ZnAl2GeN4 (Pmn21), element: Ge
functional: r2SCAN+rVV10, harmonic
RMS displacement of Ge along one axis at 298 K (r2SCAN+rVV10): 0.052 Å